| Compound | Space group | Case | Functional | Remark | Result |
|---|---|---|---|---|---|
| KNa2Pb2Cl8 | P-1 | - | DFT-PBEsol | doubtful: it relaxed to a cell whose proportions differ from the given one's by over 8% | atomic volume 30.4 Å3/atom |
| ordered Cd0.375Zn0.625O | P3m1, trigonal | Ni_Zn defect (site 5 of 5), 1/15 substitution | DFT-r2SCAN | doubtful: the moment doesn't fit the electron count, so bands are partly filled on this k-mesh | net magnetic moment of the simulation cell (spin only) 2.125 μB; largest local spin magnetic moment μ_spin 1.695 μB |
| Co2IrTi3 | P4/mmm, tetragonal | - | DFT-HSE06 | - | calculated E_gap 0.00 eV |
| VTiNb2O8 | Imm2, orthorhombic | F_O defect (site 1 of 4), 1/24 substitution | r2SCAN+rVV10 | doubtful: it includes the strain energy of another functional's geometry | energy of substitution -0.23 eV |
| AuLaSi | P6_3/mmc, hexagonal | V_Si^× defect, 24-atom supercell, referenced to the pure elements | DFT-r2SCAN | - | defect formation enthalpy ΔHf 2.05 eV |
| YMg2Si2 | P4/mmm, tetragonal | V_Mg^× defect (site 2 of 2), supercell of 30 atoms | DFT-HSE06 | - | DOS near EF (about ±0.4 eV) 0.251 states/eV per atom |
| Ti2ZrN | Cmmm, orthorhombic | V_Zr^× defect, 36-atom supercell, referenced to the pure elements | DFT (LDA) | doubtful: it includes the strain energy of another functional's geometry | defect formation enthalpy ΔHf 4.79 eV |
| SnIn2Mg9 | P4/mmm, tetragonal | Ag_Mg defect (site 1 of 4), 1/36 substitution | BEEF-vdW | - | DOS near EF (about ±0.4 eV) 0.402 states/eV per atom |